Simulation summary

Q: What does r2SCAN+rVV10 give for ordered Ba<sub>0.5</sub>Sr<sub>1.5</sub>Pt (No. 12)?
A: The volume is 39 Å³ per atom.

Task: estimate the DFT (r2SCAN) result for SrPdCd2 (Cmcm).
Answer: volume 24 Å³ per atom

Q: What does DFT (r2SCAN) give for AlHf<sub>2</sub>Sn<sub>3</sub> (No. 38)?
A: The volume is 21 Å³ per atom.

Q: What does r2SCAN+rVV10 give for MgZrSb2 (Imm2)?
A: The volume is 26 Å³ per atom.

Task: estimate the r2SCAN+U result for MnNb<sub>4</sub>O<sub>12</sub> (No. 1).
Answer: volume 12 Å³ per atom

Q: What does DFT (r2SCAN) give for Ba<sub>2</sub>O<sub>6</sub>PdPo (No. 225)?
A: The volume is 15 Å³ per atom.

Task: estimate the DFT (r2SCAN) result for Ga<sub>2</sub>PtZr<sub>2</sub> (No. 127).
Answer: volume 18 Å³ per atom

Q: What does DFT (r2SCAN) give for AlMgSc<sub>2</sub> (No. 123)?
A: The volume is 21 Å³ per atom.

Q: What does DFT (r2SCAN) give for Nb5Ga2Ge (I4/mcm)?
A: The volume is 17 Å³ per atom.

Q: What does r2SCAN+U give for Ni<sub>2</sub>NpO<sub>8</sub>Pt (No. 65)?
A: The volume is 11 Å³ per atom.

Task: estimate the r2SCAN+rVV10 result for C<sub>17</sub>H<sub>12</sub>N<sub>2</sub>O (No. 2).
Answer: volume 10 Å³ per atom

Q: What does DFT (r2SCAN) give for F<sub>4</sub>PdTl (No. 15)?
A: The volume is 16 Å³ per atom.

Task: estimate the r2SCAN+rVV10 result for Ba<sub>6</sub>O<sub>2</sub>Rh (No. 2).
Answer: volume 44 Å³ per atom

Task: estimate the DFT (r2SCAN) result for AuHfSi (No. 12).
Answer: volume 17 Å³ per atom

Q: What does r2SCAN+U+rVV10 give for Ag<sub>6</sub>Cl<sub>12</sub>Cu (No. 2)?
A: The volume is 23 Å³ per atom.

Q: What does DFT (r2SCAN) give for YZr2Cu4Ge4 (Immm)?
A: The volume is 16 Å³ per atom.